Simulation summary

r²SCAN+D3(BJ) gives TiSOCl6 (P-1) (at 3 GPa) an electron effective mass of 2.01 m0.